HSE gives a neutral Cu_i center in La2BiFeO6 [R3] (30-site supercell, all Δμ = 0 relative to the elemental phases) an E_f of 1.79 eV.
HSE predicts that a neutral V_Rh center in FeRh2Al3 [P4/mmm] (24-site supercell, all Δμ = 0 relative to the elemental phases) (remark: doubtful: it includes the strain energy of another functional's geometry) has an E_f of 3.08 eV.
r²SCAN predicts that a neutral Cu-on-Mg antisite in Mg2YCu9 [C2/m] (36-atom cell, from the pure elements) has an E_f of 0.87 eV.
PET-OMAD-S (machine-learned potential) gives a neutral V_Zr center (site 3 of 4) in CaPb3Zr4O12 [P1] (40-site supercell, all Δμ = 0 relative to the elemental phases) an E_f of 12.62 eV.
r²SCAN predicts that a neutral Zn vacancy (next to 3 S and 1 Te) in CdZn2S2Te [P3m1] (24-atom cell, from the pure elements) (remark: doubtful) has an E_f of 2.98 eV.
BLYP gives a neutral Li_i center in MgSn2HgTe4 [P2/m] (32-site supercell, all Δμ = 0 relative to the elemental phases) (remark: doubtful: it includes the strain energy of another functional's geometry) an E_f of -0.49 eV.
r²SCAN+D3(BJ)-ATM predicts that a neutral Cs_i center in Cs2Y2S3Te [P3m1] (32-site supercell, all Δμ = 0 relative to the elemental phases) has an E_f of 3.09 eV.
r²SCAN+D3(BJ) predicts that a neutral As_i center in CaLaPd5As2 [P4/mmm] (36-site supercell, all Δμ = 0 relative to the elemental phases) has an E_f of 1.96 eV.
r²SCAN predicts that a neutral V_Fe center in CaFe2Al3 [Cmcm] (24-site supercell, all Δμ = 0 relative to the elemental phases) has an E_f of 1.52 eV.
r²SCAN gives a neutral V_F center in Rb2PdF2Cl2 [Pmm2] (28-site supercell, all Δμ = 0 relative to the elemental phases) an E_f of 4.13 eV.
GGA-PBEsol predicts that a neutral Ti vacancy (4-fold site) in Ti4N3 [Cmmm] (28-atom cell, N-rich) has an E_f of 0.33 eV.
optB88-vdW gives a neutral C_i center in HfZr3Al2C2 [P3m1] (32-site supercell, all Δμ = 0 relative to the elemental phases) (remark: doubtful: it includes the strain energy of another functional's geometry) an E_f of 0.70 eV.
MACE-MPA-0 (machine-learned potential) gives a neutral V_Al center (12-fold site) in NbCoAl5 [P4/mmm] (28-site supercell, all Δμ = 0 relative to the elemental phases) an E_f of 1.65 eV.
vdW-DF3-opt2 gives a neutral V_Se center in SnZnSeTe [Cm] (36-site supercell, all Δμ = 0 relative to the elemental phases) (remark: doubtful: it includes the strain energy of another functional's geometry) an E_f of 1.79 eV.
r²SCAN predicts that a neutral Pt_Rh center in V2RhPt [Cmmm] (32-site supercell, all Δμ = 0 relative to the elemental phases) has an E_f of -0.48 eV.
SevenNet-0 (machine-learned potential) gives a neutral V_In center (next to 1 As and 3 P) in In4P3As [Pmm2] (32-site supercell, all Δμ = 0 relative to the elemental phases) an E_f of 2.21 eV.